WMoS3Se [P3m1], -1% biaxial strain in the (0001) plane by PBE+D3(BJ) -> effective mass of electrons 0.50 m_0
orthorhombic Cs2Ba2Cl3Br3 [Pmm2, No. 25] by MS2 -> effective mass of electrons 0.47 m_0
monoclinic SnGeSiN4 [Pm, No. 6], ε_biax = +1.5% in the (100) plane by PBE -> effective mass of electrons 0.25 m_0
monoclinic In5P4As [Cm, No. 8] by PBEsol -> effective mass of electrons 0.03 m_0
trigonal CSn2SiO8 [P3m1, No. 156] by r²SCAN -> effective mass of electrons 0.45 m_0
rhombohedral B6N5As [R32, No. 155], at 3 GPa by rev-vdW-DF2 -> effective mass of electrons 0.66 m_0
rhombohedral Cd2Zn3SeTe4 [R3m, No. 160] by PBEsol -> effective mass of electrons 0.07 m_0
In2YAlN4 [P1] by LDA -> effective mass of electrons 0.18 m_0
tetragonal RbMgBi [P4/nmm, No. 129], constrained to the KMgBi lattice by PBEsol -> effective mass of electrons 0.07 m_0
trigonal In3GaSe2S2 [P3m1, No. 156], ε_biax = -1.5% in the (0001) plane by LDA -> effective mass of electrons 0.11 m_0
KBiZr2O6 [Amm2] by PBEsol -> effective mass of electrons 1.01 m_0
SnI2, two-dimensional (2D) nanosheet by PBE -> effective mass of electrons 0.27 m_0
trigonal Hg3Zn5S8 [P3m1, No. 156] by PW91 -> effective mass of electrons 0.09 m_0
trigonal In3Sc2AlN6 [P31m, No. 157] by LDA -> effective mass of electrons 0.22 m_0
Bi5SbTe9, two-dimensional (2D) nanosheet by r2SCAN+rVV10 -> effective mass of electrons 0.11 m_0
α-quartz GeO2 [P3221, No. 154], under uniaxial strain of +1.5% in the [1-100] direction by WC -> effective mass of electrons 0.41 m_0
monoclinic HfSnTe2Se2 [C2, No. 5], under uniaxial strain of +0.75% in the [100] direction by PBE -> effective mass of electrons 0.59 m_0
rhombohedral HfZr3O8 [R-3m, No. 166] by LDA -> effective mass of electrons 0.83 m_0
In5Ga3N8 [P-4] by PBE (remark: doubtful: the gap is so narrow that the bands may be inverted) -> effective mass of electrons 0.03 m_0
4H-ZnS by PBE -> effective mass of electrons 0.17 m_0 [expt.: ZnS (phase not stated): electron mass 0.28 m_e (at Γ)]
monoclinic SiPS3 [Pc, No. 7] by rVV10 -> effective mass of electrons 0.63 m_0
SnGeO4 [C2/m], on the lattice of SnSiO4 by PBE -> effective mass of electrons 0.48 m_0
HfTiZr2S8 [C222], +1.5% biaxial strain in the (100) plane by PBE (remark: doubtful: the gap is so narrow that the bands may be inverted) -> effective mass of electrons 0.23 m_0
rhombohedral Sc2CaHfO6 [R3, No. 146] by PBE -> effective mass of electrons 2.33 m_0